Computed values

Q: What does TASK give for the rhombohedral Sc2SnN(11-20) surface (R-3m) (d_slab = 9.8 Å)?
A: The E_vac − E_F is 2.33 eV.

Q: What does r2SCAN give for a neutral Zn_Au center (site 2 of 3) in tetragonal Ba2Au4ZnGe3 (P-4m2) (30-atom supercell)?
A: The N(E) within ~0.4 eV of E_F is 0.399 states/eV per atom.

Q: What does r2SCAN+rVV10 give for Co substituting for B in Tl3BS3 (P21/m) (1 in 4)?
A: The unit-cell parameter a is 5.434 Å, the b-axis length is 9.805 Å, the lattice constant c is 6.631 Å, the mean dopant-site bond length (CN = 3) is 2.123 Å and the volume change per atom is 1.159 %.

Q: What does r2SCAN give for a Mo_Mn center in monoclinic MnAu3Al2 (C2/m) (sublattice concentration 1/6) (remark: not the ground state; doubtful)?
A: The N(E) within ~0.4 eV of E_F is 0.305 states/eV per atom, the spin polarization near the Fermi level is -3.60 %, the total magnetization of the cell is 18.6 μB and the maximum atom-resolved spin moment is 4.054 μB.

Task: estimate the HSE06 result for LaYbS3 (Cmcm).
Answer: N(E) within ~0.4 eV of E_F 0.519 states/eV per atom

Task: estimate the PBEsol result for trigonal Ba9Bi2AsO3 (P-3m1).
Answer: heat of formation -1.58 eV per atom

Task: estimate the BLYP result for a thin film exposing the (001) face of CoNi2Al2 (around 7 Å in thickness, indices relative to the ordered structure's axes, outermost Ni exchanged for Ag).
Answer: net magnetic moment μ 0.04 μ_B/atom

Task: estimate the HISS result for the monoclinic BiAs3Se6(100) surface (P21/m) (d_slab = 21.9 Å).
Answer: calculated energy gap 1.00 eV

Task: estimate the r2SCAN result for a Hg_B center in c-boron nitride (sublattice concentration 1/27).
Answer: total magnetization of the cell 0.999 μB and maximum atom-resolved spin moment 0.163 μB

Task: estimate the HSE06 result for the (101) surface of AgAlSe2 (P42/m) (17.2 Å film).
Answer: average nearest-neighbor distance 2.409 Å, distance between the top and bottom atomic planes of the slab 16.48 Å and minimum interatomic distance 2.276 Å

Task: estimate the TASK result for a thin film exposing the (0001) face of Li (metallic lithium) (approx. thickness 15 Å, Ag instead of the outermost Li).
Answer: N(E) within ~0.2 eV of E_F 0.324 states/eV per atom

Q: What does r2SCAN give for tetragonal RbCuF3 (rubidium copper trifluoride) (I4/mcm)?
A: The mass density is 4.907 g/cm^3, the average nearest-neighbor distance is 2.104 Å, the unit-cell parameter a is 5.938 Å, the lattice constant c is 7.908 Å and the mean Rb–neighbor distance (12 nearest neighbors) is 2.918 Å.
In the lab, it shows a = 6.023, c = 7.912 Å.

Q: What does PBEsol give for a neutral Te interstitial in Re2SeTe3 (P-1) (36-atom cell)?
A: The calculated E_LUMO − E_HOMO is 0.213 eV.

Task: estimate the r2SCAN+rVV10 result for a neutral H_i center in tetragonal Nb8Pd (I4/mmm) (Pd-rich limit, 27-atom supercell).
Answer: formation energy -0.37 eV

Q: What does optB86b-vdW+SOC give for the tetragonal SrCrNiP2(100) surface (I-4m2) (d_slab = 3.8 Å)?
A: The E_vac − E_F is 4.33 eV.

Task: estimate the r2SCAN+SOC result for a neutral Se_S center (site 1 of 3) in monoclinic ordered PbS0.75Se0.25 (P2/m) (32-atom host supercell, chemical potentials taken from the elemental phases) (remark: doubtful: it includes the strain energy of another functional's geometry).
Answer: formation energy 0.05 eV